DFT results

When PbSrBa₂Te₃S [Pm] is calculated with r2SCAN meta-GGA (remark: doubtful), the conduction-band effective mass is 0.45 m0.
When Y2NbVO8 [I-4] is calculated with PET-MAD-S 1.6 (machine-learned potential), the orientation-averaged phonon thermal conductivity at 300 K is 4.143 W m⁻¹ K⁻¹, the basal-plane (⊥ c) lattice thermal conductivity at T = 300 K is 4.856 W m⁻¹ K⁻¹, the κ_L along the c axis at 300 K is 2.717 W m⁻¹ K⁻¹ and the average κ_L at 300 K (isotopically pure) is 4.144 W m⁻¹ K⁻¹.